Within HSE, interstitial carbon close to the interface of nitridated SiO2 on the polar faces of 4H-SiC (1.2 Å into the amorphous SiO2 from interface 1, the Si face, (0001), of 4H-SiC against nitrided SiO2, bonded to 1 C + 1 H at charge +2, bonded to 1 C + 1 H + 2 Si at charge -2) (remark: one site in one model; the defect moves or rebonds away from this site) is found to have a net magnetic moment (spin only) in charge state -2 of 0.00 μB, a distance from the C atom to its nearest bonded neighbor, H, in the -2 charge state of 1.080 Å and an IAO charge of the C atom, charge state -2 of -0.68 e.